First-principles data

crystal  symmetry  case  theory  mean nearest-neighbour distance [Å]  film thickness (nucleus to nucleus) [Å]  minimum interatomic distance [Å]
LuReNiAl  F-43m  (110) surface, 4.4 Å film  DFT-PBEsol  2.534  3.368  2.489